CH₃Cl_ads on molybdenum (321) / r²SCAN+rVV10//rev-vdW-DF2 (remark: the same calculation in rev-vdW-DF2 missed its lab check on binding energies) / adsorption Gibbs free energy ΔG_ads(T, p) at T = 200 °C and p = 10 Pa, harmonic approximation 0.07 eV / adsorption Gibbs free energy ΔG_ads(T, p) at T = 300 °C and p = 10 Pa, harmonic approximation 0.29 eV / adsorption Gibbs free energy ΔG_ads(T, p) at T = 400 °C and p = 10 Pa, harmonic approximation 0.51 eV
HBr/TiSi₂(021) adsorption system (C49 phase, Si outermost layer, axes ordered a < c < b) / rev-vdW-DF2 (remark: this method missed its lab check on binding energies; some starts fell apart, so it may be short-lived) / adsorption Gibbs free energy ΔG_ads(T, p) at T = 200 °C and p = 10 Pa, harmonic approximation 0.75 eV / adsorption Gibbs free energy ΔG_ads(T, p) at T = 300 °C and p = 10 Pa, harmonic approximation 0.96 eV / adsorption Gibbs free energy ΔG_ads(T, p) at T = 400 °C and p = 10 Pa, harmonic approximation 1.16 eV